Crystal & Symmetry & Case & Method & Result \\
\hline
Pd2ZnIn2 & P4/mbm & - & rev-vdW-DF2 & density of states N(E) averaged over approximately E$_{F}$ ± 0.2 eV 0.253 states/eV per atom \\
tetragonal Al$_{3}$V$_{5}$ & I4/mmm & - & r2SCAN+D3(BJ)-ATM & density of states N(E) averaged over approximately E$_{F}$ ± 0.2 eV 0.767 states/eV per atom \\
hexagonal Co$_{2}$Mo(10-10) surface & P6$_{3}$/mmc & t$_{film}$ = 4.0 Å & HSE06 hybrid DFT & density of states N(E) averaged over approximately E$_{F}$ ± 0.2 eV 0.351 states/eV per atom; spin polarization around the Fermi energy -11.51 %; maximum site-projected spin moment 2.019 Bohr magnetons \\
HfN & - & (11-20) film, approx. thickness 8 Å, Ti instead of the outermost Hf & DFT (PBEsol) & density of states N(E) averaged over approximately E$_{F}$ ± 0.2 eV 0.407 states/eV per atom \\